Calculated properties

| compound | space group | system | functional | remark | result |
|---|---|---|---|---|---|
| SrZnO<sub>2</sub> | P3<sub>1</sub>21 | - | r2SCAN | - | average ε<sub>∞</sub> 3.636; static refractive index n(0) averaged over directions 1.907; birefringence (n<sub>e</sub> − n<sub>o</sub>) 0.006 |
| CaBiO<sub>3</sub> | R3 | - | AM05 | - | average ε<sub>∞</sub> 5.092; static refractive index n(0) averaged over directions 2.257; birefringence (n<sub>e</sub> − n<sub>o</sub>) -0.013 |
| TlGaF<sub>6</sub> | R-3 | - | EV93 | - | average ε<sub>∞</sub> 2.568; static refractive index n(0) averaged over directions 1.603; birefringence (n<sub>e</sub> − n<sub>o</sub>) 0.025 |
| Li<sub>2</sub>UO<sub>4</sub> | I4/mmm | - | BLYP | - | average ε<sub>∞</sub> 4.069; static refractive index n(0) averaged over directions 2.017; birefringence (n<sub>e</sub> − n<sub>o</sub>) -0.293 |
| Zn<sub>4</sub>Te<sub>3</sub>Se | Cm | - | PBEsol | doubtful | average ε<sub>∞</sub> 7.235; static refractive index n(0) averaged over directions 2.690 |
| Cs<sub>2</sub>CaCdBr<sub>6</sub> | Fm-3m | - | PBEsol | - | average ε<sub>∞</sub> 3.489; static refractive index n(0) averaged over directions 1.868; birefringence (n<sub>e</sub> − n<sub>o</sub>) 0.000 |
| AlGaAs2O8 | I-4m2 | - | PBEsol | - | average ε<sub>∞</sub> 4.149; static refractive index n(0) averaged over directions 2.037 |
| SrAlSnH | P3m1 | - | PBEsol | doubtful | average ε<sub>∞</sub> 15.19; static refractive index n(0) averaged over directions 3.898 |
| PbGa<sub>2</sub>Te<sub>4</sub> | Cccm | - | PBEsol | doubtful | average ε<sub>∞</sub> 16.03; static refractive index n(0) averaged over directions 4.004 |
| CuAl<sub>2</sub>S<sub>3</sub>Br | Cm | - | r2SCAN | - | average ε<sub>∞</sub> 4.812; static refractive index n(0) averaged over directions 2.194 |
| Ag<sub>2</sub>SiS<sub>3</sub> | Cc | uniaxial strain ∥ [010]: -2% | PBEsol | doubtful | average ε<sub>∞</sub> 7.663; static refractive index n(0) averaged over directions 2.768 |
| Rb<sub>2</sub>CaMgAs<sub>2</sub> | P-4m2 | - | SOGGA | doubtful | average ε<sub>∞</sub> 6.631; static refractive index n(0) averaged over directions 2.575 |
| Ca3HfZr2N6 | C2/m | - | PBEsol | doubtful | average ε<sub>∞</sub> 10.51; static refractive index n(0) averaged over directions 3.242 |
| Mg<sub>3</sub>Cd<sub>3</sub>Se<sub>2</sub>Te<sub>4</sub> | P3m1 | (0001) biaxial strain, ε = +1% | PBEsol | doubtful | average ε<sub>∞</sub> 6.799; static refractive index n(0) averaged over directions 2.608 |
| LT-ZrMo<sub>2</sub>O<sub>8</sub> | - | (001) biaxial strain, ε = -1.6% | r2SCAN | - | average ε<sub>∞</sub> 3.504; static refractive index n(0) averaged over directions 1.872 |
| KHCl2 | I4/mcm | - | LDA | - | average ε<sub>∞</sub> 2.612; static refractive index n(0) averaged over directions 1.616; birefringence (n<sub>e</sub> − n<sub>o</sub>) -0.137 |
| ZnIn<sub>2</sub>SnO<sub>6</sub> | R3 | uniaxial strain ∥ [0001]: +2.4% | PBEsol | doubtful | average ε<sub>∞</sub> 5.027; static refractive index n(0) averaged over directions 2.242 |
| BaNbSbO6 | Cm | - | PBEsol | - | average ε<sub>∞</sub> 4.030; static refractive index n(0) averaged over directions 2.007 |
| Cu<sub>2</sub>InGaO<sub>4</sub> | Pnnm | - | PBEsol | doubtful | average ε<sub>∞</sub> 5.799; average κ<sub>L</sub> at room temperature 13.19 W/m·K; isotropic average of the lattice thermal conductivity tensor at room temperature in the absence of isotopic disorder 13.38 W/m·K; static refractive index n(0) averaged over directions 2.408 |
| NaLi<sub>2</sub>Nb<sub>3</sub>O<sub>6</sub> | Cm | - | PBEsol | - | average ε<sub>∞</sub> 8.222; static refractive index n(0) averaged over directions 2.867 |
| zinc blende MgTe | - | shear strain of +2.25% between the [001] and [110] directions | LDA | - | average ε<sub>∞</sub> 5.659; static refractive index n(0) averaged over directions 2.379 |
| Mg3SSeTe | Cm | - | r2SCAN | - | average ε<sub>∞</sub> 4.418; static refractive index n(0) averaged over directions 2.102 |
| SiGe3N4O2 | P1 | - | PBEsol | - | average ε<sub>∞</sub> 4.117; static refractive index n(0) averaged over directions 2.029 |
| RaS | P6<sub>3</sub>/mmc | - | PBEsol | - | average ε<sub>∞</sub> 5.068; static refractive index n(0) averaged over directions 2.251; birefringence (n<sub>e</sub> − n<sub>o</sub>) 0.170 |